DFT results

crystal & space group & case & method & remark & defect formation energy [eV] \\
\hline
triclinic FeCuCl$_3$Br & P1 & neutral Fe-on-Cu antisite defect, 24-atom cell, chemical potentials of the pure elements & MACE-MPA-0 (machine-learned potential) & - & 0.16 \\
trigonal Ta-Nb-W compound Ta$_3$NbW$_8$ & P3m1 & neutral Nb-on-Ta antisite defect (next to 8 W), 36-atom cell, chemical potentials of the pure elements & SevenNet-l3i5 (machine-learned potential) & - & 0.18 \\
rhombohedral yttrium scandium copper sulfide (YSc$_4$CuS$_8$) & R3m & neutral Sc vacancy (4-fold site), 28-atom cell, chemical potentials of the pure elements & DFT-HSE06 & doubtful: it includes the strain energy of another functional's geometry & 8.89 \\
cubic hafnium silver sulfide (HfAg$_3$S$_4$) & P$\bar{4}$3m & neutral Hf vacancy, 32-atom cell, chemical potentials of the pure elements & r²SCAN+SOC & doubtful: it includes the strain energy of another functional's geometry & 8.18 \\
orthorhombic zirconium palladium antimonide (ZrPdSb) & Pnma & neutral Zr-on-Pd antisite defect, 24-atom cell, chemical potentials of the pure elements & DFT-PBEsol & - & 1.26 \\
CuAsO$_2$ & - & neutral O vacancy in a sheet, 32-atom cell, chemical potentials of the pure elements & DFT (LDA) & doubtful: it includes the strain energy of another functional's geometry & 3.76 \\
HfTiS2Se2 & C2/m & neutral Ti-on-Hf antisite, 36-atom cell, from the pure elements & rVV10 & - & 0.73 \\
MgVF6 & R-3 & neutral V-on-Mg antisite, 32-atom cell, from the pure elements & DFT-PBEsol & - & 1.71 \\
monoclinic GaLiAs$_2$O$_7$ & C2 & neutral Ga self-interstitial, 33-atom cell, chemical potentials of the pure elements & r²SCAN+D4 & - & 2.11 \\
cubic Y-Ir-Zn compound YIrZn$_4$ & F$\bar{4}$3m & neutral Y-on-Zn antisite defect, 24-atom cell, chemical potentials of the pure elements & DFT-r2SCAN & - & 3.52 \\
monoclinic Pd-Cu compound Pd$_7$Cu$_3$ & C2/m & neutral O interstitial, 30-atom supercell, Pd-rich conditions & r²SCAN+D3(BJ) & - & 0.88 \\
monoclinic cesium rubidium thallium iodide (CsRbTl$_2$I$_4$) & P2/m & neutral Cs-on-Rb antisite defect, 32-atom cell, chemical potentials of the pure elements & DFT-HSE06 & doubtful: it includes the strain energy of another functional's geometry & -0.07 \\